{"formula": "product complex of the gas-phase protolysis Rh(acac)(cod) + HN(CH3)2 → Rh(N(CH3)2)(cod) + Hacac", "case": "singlet; Hacac: acetylacetone (enol), acac: acetylacetonate, cod: 1,5-cyclooctadiene", "xc": "ωB97X-D3(BJ)", "r(H–O) for the bond made in the reaction [angstrom]": 1.00, "H-O MBO (bond formed on reaction)": 0.89}
{"formula": "post-reaction complex of the gas-phase protolysis HfH3(CH3O) + H2 → HfH4 + CH3OH", "case": "multiplicity: singlet", "xc": "ωB97X-D3(BJ)", "r(H–O) for the bond made in the reaction [angstrom]": 0.96, "H-O MBO (bond formed on reaction)": 0.95}
{"formula": "transition state of the gas-phase silylation Ni(dmap)2 + SiH2Cl2 → Ni(SiHCl2)(dmap) + Hdmap", "case": "triplet path, step 1 of 2; Hdmap: 1-dimethylamino-2-propanol, dmap: 1-dimethylamino-2-propoxide", "xc": "ωB97X-V", "r(H–O) for the bond made in the reaction [angstrom]": 1.30, "H-O MBO (bond formed on reaction)": 0.31}
{"formula": "entrance-channel complex of the gas-phase Ta(CH3O)5 + HCOOH → Ta(CH3O)4(HCOO) + CH3OH protolysis", "case": "multiplicity: singlet", "xc": "ωB97X-D3(BJ)", "r(H–O) for the bond made in the reaction [angstrom]": 1.66, "H-O MBO (bond formed on reaction)": 0.10}
{"formula": "the transition state of the gas-phase silylation Cu(acac)2 + SiHCl3 → Cu(SiCl3)(acac) + Hacac", "case": "doublet path; Hacac: acetylacetone (enol), acac: acetylacetonate", "xc": "ωB97X-D3(BJ)", "length of the forming H–O bond [angstrom]": 1.31, "Mayer's bond order for the nascent hydrogen-oxygen bond": 0.29}
{"formula": "reactant complex of the gas-phase protolysis Ir(acac)(cod) + (CH3)2NNH2 → Ir(CH3N(CH3)NH)(cod) + Hacac", "case": "singlet; Hacac: acetylacetone (enol), acac: acetylacetonate, cod: 1,5-cyclooctadiene", "xc": "ωB97X-D3(BJ)", "r(H–O) for the bond made in the reaction [angstrom]": 2.15, "H-O MBO (bond formed on reaction)": 0.02}
{"formula": "the gas-phase protolysis Sc(acac)3 + CH3OH → Sc(CH3O)(acac)2 + Hacac", "case": "Hacac: acetylacetone (enol), acac: acetylacetonate", "xc": "ωB97X-D3(BJ)", "H-O bond length in the second product (bond formed by the reaction) [angstrom]": 1.01, "H–O Mayer bond order in the second product (new bond)": 0.86}